First-principles data

PBE gives Li3AlGa2O6 (space group C2/m) a heat of formation of -2.2 eV per atom.

RPBE predicts that triclinic PbSiGe10 (space group P1, #1) has a heat of formation of 0.2 eV per atom.

optB88-vdW predicts that SnGeSe2 (space group Pmc21) (remark: doubtful: it includes the strain energy of another functional's geometry) has a heat of formation of -0.4 eV per atom.

LDA gives HfTiS2Se2 (space group Pm) (remark: doubtful: it includes the strain energy of another functional's geometry) a heat of formation of -1.4 eV per atom.